BaSn3 (#194), neutral Vac_Sn center, 24-atom cell, Sn-rich / GGA-PBEsol / energy of formation 0.58 eV